Within r²SCAN+rVV10, nickel at the platinum position in Pt2 Si3 in P6_3/mmc (1 in 16) is found to have an electronic density of states near the Fermi level (within about 0.4 eV) of 0.259 states/eV per atom.
Within HSE, the (101) face of Cu1 Ga2 Te4 in I-42m (5.2 Å film) is found to have a calculated energy gap of 0.0 eV.
Within SOGGA, Bi substituting for Fe (site 1 of 2) in Fe3O4 in Amm2 (1 in 18) is found to have an electronic density of states near the Fermi level (within about 0.4 eV) of 0.618 states/eV per atom, a near-EF spin polarization of -7.44 %, a total magnetic moment per cell of 5.078 μB and a maximum local spin moment of 3.663 μB.
Within HSE, P substituting for O (site 5 of 6) in Bi2Ti4O11 in P-1 (1 in 22) is found to have an energy of substitution of 6.9 eV.